{"compound": "GaAlN2", "space_group": "#156", "system": "neutral Al vacancy (V_Al), 36-atom cell", "method": "PW91", "computed widest gap near the Fermi level [eV]": 1.947, "computed gap between filled and empty levels [eV]": 0.271}